Simulation summary

Crystal  Space group  System  Theory  Remark  Result
La2FeO4  I4/mmm, No. 139  -  PBEsol  -  unit cell dimension a 3.764 Å; cell parameter along the c axis 12.86 Å; theoretical density 7.250 g/cm3; ⟨d_NN⟩ 2.131 Å
Hf2WPt  P4/mmm  -  PBEsol+SOC  -  electronic density of states near the Fermi level (within about 0.2 eV) 0.694 states/eV per atom; avg. Fermi velocity v_F 4.260 10⁵ m/s
BaZn2Bi2  I4/mmm  -  PBEsol  -  formation energy -0.4 eV atom⁻¹
MgZn3SeTe3  R3m  on the lattice of MgCd3SeTe3  B1WC  -  calculated E_g 1.6 eV
perovskite YCrO3  -  -  PET-OMat-S (machine-learned potential)  not the ground state  atomic volume 11 Å³ per atom
AuCd-type MoPt  -  -  TM  -  electronic density of states near the Fermi level (within about 0.2 eV) 0.701 states/eV per atom; avg. Fermi velocity v_F 3.773 10⁵ m/s
H4FeO2Br2  C2/m  spins parallel  PBEsol  -  largest single-site spin moment (m_max) 3.502 μ_B
MoWSb3  Cm  -  PBEsol  -  atomic volume 21 Å³ per atom
Au2SnBi  P3m1, No. 156  -  optB88-vdW  -  electronic density of states near the Fermi level (within about 0.4 eV) 0.400 states/eV per atom
SrCdGeSe4  Ama2, No. 40  -  LDA  -  CBM effective mass 0.44 m_e
SbGaO3  P4mm  -  HSE06+D3  -  calculated E_g 2.0 eV
HfTiRuCo  P4mm  -  LAK  -  calculated E_g 0.0 eV
Ba3SiI2  Immm, No. 71  -  HSE06  doubtful: it includes the strain energy of another functional's geometry  formation energy -1.3 eV atom⁻¹
C10H8N6  P21  -  LDA  -  CBM effective mass 3.20 m_e
InAlAsSb  P4/mmm, No. 123  -  PBEsol  -  atomic volume 23 Å³ per atom
Xe  Fm-3m  -  TPSS  -  CBM effective mass 0.47 m_e